{"formula": "FrPbF3", "sg": "R3c", "case": "neutral Fr vacancy, 30-atom cell", "xc": "PBEsol", "remark": "doubtful: the moment doesn't fit the electron count, so bands are partly filled on this k-mesh", "net μ_spin per cell [μ_B]": 0.556, "highest spin moment of any atom [μ_B]": 0.077}
{"formula": "SrCaAg2As2", "sg": "P-3m1", "case": "(11-20)-oriented surface, 6.7 Å film", "xc": "HSE06", "remark": "doubtful: it includes the strain energy of another functional's geometry", "surface energy σ [J/m2]": 0.86}